Task: estimate the PBEsol result for BiCo$_{2}$SbZr$_{2}$ (R3m, #160) (remark: doubtful).
Answer: hole mass (harmonic mean over directions) 0.972 m_e

Task: estimate the PBEsol result for Mg$_{4}$SeTe$_{3}$ (R3m, #160).
Answer: hole mass (harmonic mean over directions) 0.449 m_e

Task: estimate the PBEsol result for Al$_{5}$BN$_{5}$P (P3m1, #156) (+2.4% uniaxial strain along [0001]).
Answer: hole mass (harmonic mean over directions) 0.392 m_e

Q: What does mBJ give for 15R-SZn (R3m, #160)?
A: The hole mass (harmonic mean over directions) is 0.592 m_e.
In experiments on SZn (phase not stated), the hole mass is 0.59 m_e.